| crystal | space group | system | method | remark | result |
|---|---|---|---|---|---|
| Pt₃BiSb₂ | Cmcm | - | HSE06 hybrid DFT | - | DOS within ~0.4 eV of EF 0.380 states/eV per atom |
| HfV₂SnS₈ | P2/m | no spin | HSE06+D3(BJ) | - | average volume per atom 18.7 Å3/atom |
| LaFCl2 | R3m | +1.5% uniaxial strain along [1-100] | PBEsol+D3 | doubtful: it relaxed to a cell whose proportions differ from the given one's by over 8% | direction-averaged hole mass mh (harmonic mean) 0.931 m₀; energy relative to the unstrained structure 1.306 meV per atom; uniaxial tensile stress (negative in compression) 1.275 GPa |
| alpha-quartz GeO₂ | P3₁21 | +1.5% uniaxial strain along [1-100], other dimensions held | HSE06 hybrid DFT | doubtful | direction-averaged hole mass mh (harmonic mean) 3.693 m₀ |